Calculations on an O atom (neighbours Ga at 2.01 Å (which has 5 O), In at 2.11 Å (5 O), In at 2.17 Å (6 O); 2.05 Å from the defect) at an O vacancy (charge +2; the missing O was bonded to 3 In and 1 Ga; nearest metals In at 2.0 Å, In at 2.2 Å, Ga at 2.8 Å, In at 2.8 Å and In at 3.5 Å) in non-crystalline InGaZnO4 formed by cooling at 270 kelvin per picosecond (1 eV broadening, energies calibrated against the measured ZnO peak) with r2SCAN with half a core hole (remark: not checked against measurements; a learned potential made the glass; the structure isn't a minimum in HSE06; includes a lasting rearrangement of the glass) yield a peak cross-section of the O K-edge absorption (1st of 3 peaks) of 1.02 Mb, a peak cross-section of the O K-edge absorption (2nd of 3 peaks) of 0.72 Mb and a peak cross-section of the O K-edge absorption (3rd of 3 peaks) of 0.51 Mb.